Calculated properties

- dissociation of adsorbed CH₃CH(CH₃)OH into adsorbed CH₃CH(CH₂)OH and H on Rh(111) at an EtCp precoverage of 1.9 nm⁻², 1.57 nm² cell: RPBE//rev-vdW-DF2 (remark: any barrier to entering the layer is left out) saddle-point energy with respect to the gaseous reactant 1.08 eV
- N₂H₄* → NH₂NH* + H* on Mo(321) already carrying 3.0 × 10¹⁴ (CH₃)₃CN/cm², 1.67 nm² cell: optB88-vdW//rev-vdW-DF2 (remark: the same calculation in rev-vdW-DF2 missed its lab check on clean surfaces' barriers; the layer has a lower arrangement that the search missed; the search may have missed a lower arrangement of the layer; any barrier to entering the layer is left out) saddle-point energy with respect to the gaseous reactant -1.01 eV
- amorphous In-Ga-Zn oxide (In:Ga:Zn = 2:1:2), O atom (bonded to 1 In and 2 Ga; 2.69 Å from the defect) at interstitial H (charge -1; as H on metal; nearest metals Ga at 1.7 Å, In at 1.8 Å, Zn at 3.0 Å, In at 3.0 Å and Zn at 3.1 Å): r²SCAN (remark: such values missed their lab check; a learned potential made the glass; usually not the lowest form at this charge; includes a lasting rearrangement of the glass) C_Q(¹⁷O) 5.20 MHz, asymmetry parameter η of the electric field gradient tensor 0.46
- hydroxylated α-Al2O3(0001), with 15.3 bridging OH per nm², reaction O-H* + (O)2WF4* → (O)3WF3* + HF (later ligand exchange; following O-H* + WF6 → O-WF5* + HF and then O-H* + O-WF5* → (O)2WF4* + HF; the grafted W is bonded to two O and one OH of the surface), 1.37 nm² cell: HSE06-D3(BJ)//r²SCAN+rVV10 (remark: not checked against measurements) energy of reaction including desorption of the gaseous product 0.82 eV, ΔE (reaction, separated products, best site found) 0.70 eV, surface reaction energy before desorption of the gaseous product 0.36 eV, energy of desorption of the volatile reaction product 0.46 eV
- glassy Sc₂O₃, one Ar atom, at one cell's lowest site, centred 1.22 Å from the nearest atom of the undisturbed glass, closest contact Ar to O 2.65 Å: r²SCAN+rVV10 (remark: not checked against measurements; a learned potential made the glass; bonds of the glass change) incorporation energy relative to the isolated gas species (negative if bound) 1.94 eV, zero-point vibrational energy (ZPVE) correction to the solution energy 0.03 eV
- Ti-doped GaN (P63mc, 6.25% of Ga sites substituted, 2.7×10²¹ cm⁻³), periodic array of neutral dopants, at the undoped r2SCAN lattice, site symmetry m, no spin-orbit coupling: TASK on r²SCAN geometries (remark: the same calculation in HSE06 missed its lab check; another form is close in energy, and other methods may prefer it; dopant states pin the Fermi level, so the carrier count is an estimate) m_opt,∥c (undoped host, RBA, matched electron concentration) 0.254 m_e, conductivity effective mass perpendicular to c (pristine host, rigid-band model, same electron density) 0.287 m_e
- N(CH₃)₂ ligand loss from adsorbed Al(N(CH₃)₂)2, Al(N(CH₃)₂)2* → Al(N(CH₃)₂)* + N(CH₃)₂*, on the Al-terminated Ni₂Al₃(101̄1) surface: rev-vdW-DF2 (remark: this method missed its lab check) Ea from the adsorbed reactant 0.71 eV
- gas-phase reaction TaH(OMe)4 → Ta(OMe)3 + MeOH: PBE0-D3(BJ) (remark: not checked against measurements) entropy change of the reaction at 298 K and 1 bar 193 J/(mol K)
- zircon-type HfSiO₄, nitrogen–aluminum complex (N_{O}–Al_{Si}), charge +1, spin 1/2, about C1 symmetry: DD-PBE0 on HSE06 geometries (remark: this charge is never the stable one) total spin population on the Al atoms 0.00 electrons, total spin population on the Hf atoms 0.00 electrons, total spin population on the N atoms 0.84 electrons, total spin population on the O atoms 0.15 electrons, total spin population on the Si atoms 0.01 electrons
- adsorbate-free AlN(112̄0), neutral S atom on N's site, 1.07 nm² cell: r²SCAN+rVV10 (remark: the reference has a trapped carrier, so it depends on that one's depth) mean length of the S atom's bonds to the host (in the top atomic layer) 2.32 Å, mean length of the S atom's bonds to the host (in the second atomic layer) 2.28 Å, mean length of the S atom's bonds to the host (in the third atomic layer) 2.25 Å, mean length of the S atom's bonds to the host (in the fourth atomic layer) 2.23 Å, mean length of the S atom's bonds to the host (in the fifth atomic layer) 2.22 Å
- bare (0001)-oriented ruthenium surface, surface Ru atom (bonded to 9 Ru, and to C and Mo of the adsorbate; level with the adsorbate-free surface's top heavy atom) beside intact adsorbed Mo(C6H6)2, coverage 0.99 per nm²: RPBE ΔSCF on r²SCAN+rVV10 geometries (remark: its lab check passed, but had no case like this; partly dissociated, with a bond stretched by over 18%; at best metastable, as a reacted form is lower) Ru 3d5/2 binding energy (referenced to the Fermi level, calibrated to one measured line) 279.64 eV, Ru 3d5/2 chemical shift referenced to the substrate's own Ru 3d5/2 line -0.35 eV
- gaseous InMe2(Me-amd), name: (N,N'-dimethylacetamidinato)dimethylindium: binary-encounter-Bethe (BEB) theory on Hartree-Fock orbitals with an ωB97M-V threshold (remark: this method missed its lab check) total electron ionization (EI) cross-section maximum 24.2 Å²